1. cubic CoRhReSi (space group F$\bar{4}$3m, #216): HISS bulk modulus 247 GPa
2. orthorhombic Al$_2$AuPt$_2$Zr$_3$Mg (space group Amm2, #38): DFT-r2SCAN volume 18 Å³/atom
3. In3GaAlAs5 (space group R3m, #160), at the lattice parameters of In3GaAlP5: GW (G0W0@r2SCAN) theoretical band gap 1.2 eV
4. trigonal HfZrS$_3$Te (space group P3m1, #156), ε$_{biax}$ = -1% in the (0001) plane: r2SCAN+rVV10 lattice constant a 3.687 Å, lattice constant c 12.52 Å, density 5.557 g/cm³, mean distance to the nearest neighbour 2.603 Å, shortest distance from Zr to its first shell of neighbours 2.527 Å, longest distance from Zr to its first shell of neighbours 2.527 Å
5. monoclinic Ru$_2$SrS$_4$O$_2$ (space group C2, #5), ε$_{biax}$ = +2% in the (001) plane: MACE-MPA-0 (machine-learned potential) (remark: doubtful: it relaxed to a cell whose proportions differ from the given one's by over 8%) energy relative to the unstrained cell 1.333 meV/atom, mean in-plane stress, positive in tension 0.636 GPa
6. rhombohedral Cd$_4$RbP$_2$As (space group R$\bar{3}$m, #166): MACE-MPA-0 (machine-learned potential) lowest optical phonon at the zone centre (negative if imaginary) 37.12 cm⁻¹
7. rhombohedral Zn$_3$CdMgO$_5$ (space group R3m, #160): DFT-r2SCAN lattice constant a 3.272 Å, lattice constant c 40.78 Å, density 5.440 g/cm³, mean distance to the nearest neighbour 1.980 Å
8. BaPt3Ga2 (space group P6/mmm): PET-OMat-S (machine-learned potential) elastic constant C44 45.72 GPa, Poisson's ratio (Hill average) 0.310, longitudinal speed of sound in a polycrystal 3.781 km/s, transverse speed of sound in a polycrystal 1.983 km/s, elastic Debye temperature 244.4 K
9. orthorhombic Cd$_5$MgS$_6$ (space group C222, #21): DFT-PBEsol volume 24 Å³/atom
10. LiCdCl3 (space group Pm-3m): DFT-r2SCAN density 2.719 g/cm³, mean distance to the nearest neighbour 2.797 Å, lattice constant a 5.166 Å, mean distance from the Li site to its 12 nearest neighbours 3.653 Å
11. orthorhombic Co$_2$LuLaSi$_2$ (space group Imma, #74), ε_[100] = -1.2%, uniaxial: DFT-r2SCAN lowest optical phonon at the zone centre (negative if imaginary) 91.37 cm⁻¹
12. rhombohedral CsCl$_3$ (space group R$\bar{3}$m, #166): DFT-HSE06 formation energy -1.0 eV/atom
13. trigonal V$_4$CP$_2$N (space group P$\bar{3}$m1, #164): PBEsol+DMFT largest lasting moment of a d shell in the paramagnet 0.238 μB, largest instantaneous moment of a d shell 1.819 μB, mass enhancement of the quasiparticles 1.283
14. orthorhombic ZnAuZr$_2$ (space group Pmmm, #47): DFT-HSE06 volume 19 Å³/atom
15. Sr2ThAg2S5 (space group C2/m): HISS+SOC volume 24 Å³/atom
16. tetragonal Ti$_2$Ba$_3$S$_7$ (space group I4/mmm, #139): PET-OMAD-S (machine-learned potential) lowest optical phonon at the zone centre (negative if imaginary) -29.20 cm⁻¹